HSE06 on r2SCAN geometries gives an O atom (bonded to 3 Ga; 2.68 Å from the defect) at an O vacancy with one H 2.9 Å away (charge -1; as H on metal; the missing O was bonded to 4 Ga; the metals nearest to the vacant site are Ga at 1.4 Å, Ga at 1.5 Å, Ga at 2.4 Å, Ga at 3.5 Å and Ga at 3.8 Å) in amorphous In-Ga mixed oxide with a molar In-to-Ga ratio of 1:5 (remark: such values missed their lab check; a learned potential made the glass; metals trap two of the electrons, and in HSE06 such forms are almost never as stable as charge +1) a quadrupole coupling C_Q of ¹⁷O of 5.72 MHz.